- Rh [Fm-3m], randomly placed Ar atoms on Rh sites, 2.9 per 100 lattice sites: DFT-PBEsol typical nearest-neighbour Ar–Ar separation 4.08 angstrom, typical nearest-neighbor distance from Ar to Rh 2.68 angstrom, typical nearest-neighbour Rh–Rh separation 2.64 angstrom